Simulation summary

Compound; Case; Functional; Remark; Free-surface segregation energy from a substitutional site in bulk RuAl (negative if bound) (solute on the RuAl fracture surface) [eV]
Co substituting for Al at the coincidence interface of RuAl(110) with Ta-terminated WC-type TaN(0001); one solute per 1.51 nm² of interface, lattice-matched at 6:10 surface cells with a 24.7° twist, mismatch strain of 1.6% and -0.5% taken up by TaN; r²SCAN; "not checked against measurements; an idealized interface, with no sites tried inside the TaN; its electronic state is unsure; the host has moments that may be an artifact; the conductor would break within itself first"; -0.06